* As2Be3Se2Si [P-4m2, #115], (114) slab: r²SCAN ionization potential (IP) 5.7 eV
* GeHfS4 [C2/m, #12]: HSE06 calculated electronic band gap 2.1 eV
* r-boron monosulfide [R-3m, #166], (0001) slab: r²SCAN+rVV10 ionization potential (IP) 5.7 eV
* O9Pb3Sb4 [R3, #146], (3-2-12) slab: r²SCAN surface energy 0.3 J/m²
* PtSi2 [Pnnm]: r²SCAN ΔHf -0.4 eV/atom
* chalcopyrite lithium aluminum telluride: r²SCAN+rVV10 calculated electronic band gap 2.7 eV
* AlGeSe [R-3m], temperature: 300: r²SCAN+D4 lattice thermal conductivity along the most conductive direction at 300 K (BTE, r2SCAN) 31.03 W m⁻¹ K⁻¹, isotopically pure average lattice thermal conductivity at 300 K (r2SCAN, BTE) 23.79 W m⁻¹ K⁻¹, four-phonon (4ph) share of scattering among the phonons responsible for heat transport at 300 K from the Peierls–Boltzmann equation in r2SCAN 8.0 %, κ-weighted median phonon MFP (r2SCAN, BTE, 300 K) 109.1 nm, lattice thermal conductivity κa at 300 K from r2SCAN BTE calculations 31.03 W m⁻¹ K⁻¹, κ_lat,b (300 K, BTE, r2SCAN) 31.03 W m⁻¹ K⁻¹
* AlFeN4Pr2 [P21/m, #11]: r²SCAN modulus of elasticity in shear 85 GPa, elastic modulus (E) 218 GPa
* pyrite-type MgTe2 [Pa-3], temperature: 600, bands: hse06, carriers: holes, doping: 19: perturbation theory (r²SCAN) ion-clamped dielectric constant passed to AMSET 8.8
* BaO4Pd2 [I41/a, #88]: r²SCAN density ρ 6.73 g/cm^3, decomposition energy (negative if stable) 76 meV/atom, cohesive energy (E_coh) 4.37 eV/atom, electronic density of states at the Fermi level N(EF) 0.46 per eV per atom
* Al6Ga2GeSc3 [C2/m, #12], (100) slab: r²SCAN electron work function 3.9 eV
* CoS2Zn [Pmc21, #26], (100) slab: r²SCAN surface energy 0.7 J/m²